Formula	System	Theory	Remark	Zr 3d core-level shift (CLS) referenced to the same atom in the defect-free cell [eV]	Initial-state part of the defect-induced Zr 3d BE shift (same atom, with vs. without the defect) [eV]	Zr 3d chemical shift due to final-state effects, relative to the same atom in the defect-free system [eV]
a-ZrO2/a-Al2O3 stack	Zr atom (bonded to 6 O at 2.01 to 2.15 Å; 2.2 Å from the defect's centre; 4.7 Å into the amorphous ZrO2 from the other interface) at an O vacancy (charge +2; 5.5 Å into the amorphous ZrO2 from the interface) in a stack	PBEsol ΔSCF on HSE06 geometries	atoms' shifts narrowly missed their lab check; one small model of the interface; includes a wider rearrangement of the stack	0.12	0.08	0.04